First-principles data

1. OH-terminated α-cristobalite SiO2(101) with 4.9 single Si-OH groups per nm², band of the antisymmetric C-H stretch of CH3 bonded to O (6 modes per cell) at the reacting site after the step Hf-O-H* + Ti(OMe)4 → Hf-O-Ti(OMe)3* + MeOH (earlier: HfCl4 binds at O-H and loses Cl as HCl, then H2O replaces the grafted group's Cl with OH, releasing HCl (three times)), slab model with a cell area of 1.6 nm²: r2SCAN+rVV10 (remark: such values missed their lab check in r2SCAN+rVV10; the product may have lower forms) lowest harmonic frequency in the band 3059 cm-1, max. harmonic freq. in the band 3099 cm-1
2. Si(110) surface with all other sites capped by H, band of the Si-H stretch of SiH bonded to three Si (4 modes per cell) at the reacting site after the step SnCl4(g) → SnCl3* + Cl* (at two bonded surface atoms (bare Si and bare Si)), slab model with a cell area of 1.3 nm²: r2SCAN+rVV10 (remark: the product may have lower forms) lowest harmonic frequency in the band 2180 cm-1, max. harmonic freq. in the band 2194 cm-1, harmonic wavenumber ν̃ probed by a surface-normal electric field 2187 cm-1, harmonic vibrational frequency (E ∥ surface) 2182 cm-1
3. Mo(110) with no preadsorbed species, band of the skeletal bend at C bonded to three C and Ru (the 3rd highest in wavenumber of 3 such; 2 modes per cell) at the reacting site after the step Ru(dmbd)(CO)3 → Ru(dmbd)(CO)2* + CO* (dmbd = 2,3-dimethylbutadiene), slab model with a cell area of 1.1 nm²: r2SCAN+rVV10 (remark: such values missed their lab check in r2SCAN+rVV10; the product may have lower forms) lowest harmonic frequency in the band 434 cm-1, max. harmonic freq. in the band 441 cm-1
4. β-Si3N4(10-10) surface terminated with 4.5 NH2 and 4.5 NH per nm², band of the symmetric N-H stretch of hydrogen-bonded NH2 bonded to Si (4 modes per cell) at the reacting site before the step N-H* + Hf(NMe2)4 → N-Hf(NMe2)3* + HNMe2, slab model with a cell area of 1.3 nm²: r2SCAN+rVV10 (remark: such values missed their lab check in r2SCAN+rVV10) lowest harmonic frequency in the band 3422 cm-1, max. harmonic freq. in the band 3432 cm-1